DFT results

Si (Fd-3m) with V on 3.12% of the Si sites (1.5×10²¹ cm⁻³), periodic array of neutral dopants, at the undoped r2SCAN lattice, site symmetry -43m by DFT (r2SCAN) (remark: not checked against measurements) → mean radius R<sub>1</sub> of the first coordination shell of V 2.465 angstrom, displacement of the V atom from its ideal lattice site 0.00 angstrom, magnetic moment per impurity atom 2.94 μB, mean undoped-host bond length at the substitution site 2.357 angstrom